Simulation summary

* clean Mo(110) surface, surface Mo atom (bonded to 10 Mo, and to Si of the adsorbate; 0.1 Å above the adsorbate-free surface's top heavy atom) beside the adsorbed product of the step SiH3(NiPr2) → SiH3* + NiPr2*, coverage = 0.89/nm2: RPBE ΔSCF on r2SCAN+rVV10 geometries (remark: its lab check passed, but had no case like this; the product may have lower forms) core-level Mo 3d5/2 binding energy (from the Fermi level, calibrated to one measured line) 227.65 eV, core-level Mo 3d5/2 binding-energy shift (relative to the substrate's own line) -0.24 eV